{"formula": "NdLu2Ni9", "sg": "R-3m", "xc": "r²SCAN", "density [g/cm³]": 10.14, "energy above competing phases [meV/atom]": -14, "states at Fermi level [per eV per atom]": 0.74}
{"formula": "spinel ZnCr2O4", "xc": "r2SCAN+U", "density [g/cm³]": 5.36, "energy above competing phases [meV/atom]": -66, "lab value": "density = 5.29 g/cm³ (298 K)"}
{"formula": "VMnCoGa", "sg": "F-43m", "xc": "r²SCAN", "density [g/cm³]": 7.93, "energy above competing phases [meV/atom]": 121, "cohesive energy [eV/atom]": 4.06, "states at Fermi level [per eV per atom]": 0.44}
{"formula": "ZrSiSe", "sg": "P4/nmm", "xc": "r²SCAN", "density [g/cm³]": 5.84, "energy above competing phases [meV/atom]": -87, "cohesive energy [eV/atom]": 5.50, "states at Fermi level [per eV per atom]": 0.08, "lab value": "density = 5.98 g/cm³ (tetragonal, X-ray density)"}